crystal  symmetry  case  theory  remark  magnetic moment per atom [Bohr magnetons per atom]
rhombohedral VTe₂  R3m, No. 160  -  rev-vdW-DF2  -  0.28
Co3Ga  -  (100) film, about 7 Å thick, with Al for the outermost Ga  DFT-r2SCAN  -  1.26
cubic HfCoNiGa  F4̄3m, No. 216  -  DFT-PBEsol  -  0.00
rhombohedral Sc₆MnZnN₂  R32, No. 155  -  DFT-HSE06  -  0.47
tetragonal Sc₅CoNi₄  P4/mmm, No. 123  -  DFT-r2SCAN  -  0.04
trigonal FePd₂O₆  P3̄1m, No. 162  2D sheet, layer count 2  v2-sregTM  -  0.22
tetragonal ZrCo₂Ni₄(101) slab  I4/mmm, No. 139  7.3 Å thick film  DFT-r2SCAN  -  0.70
tetragonal Ti₂Ag₃  I4/mmm, No. 139  -  DFT-PBEsol  -  0.26
orthorhombic Co₅RuGe₂Si  Amm2, No. 38  -  optPBE-vdW  -  0.60
orthorhombic Fe₅CoPt₄(110) slab  Pmmm, No. 47  6.5 Å thick film  DFT-PBEsol  -  1.78
orthorhombic Ti₄Cu₃Ag₃  Amm2, No. 38  -  DFT (LDA)  not the ground state  0.08
dhcp FeH(112̄0) slab  -  5.2 Å thick film  HISS  -  1.48